Calculated properties

Crystal, Symmetry, Method, Remark, Mixing enthalpy with respect to Imm2 CdHg6SeTe6 and Imm2 CdHg6SeS6 [meV per atom]
CdHg6SeTe4S2, Cm, DFT-LDA, doubtful: it includes the strain energy of another functional's geometry, 10.27